DFT results

[DFT-PBEsol] hexagonal SrSi₄O₉ (P-6c2, no. 188): calculated E_g = 4.49 eV
[DFT (r2SCAN)] monoclinic Cd₂P₂O₇ (cadmium pyrophosphate) (C2/m, no. 12): calculated E_g = 3.74 eV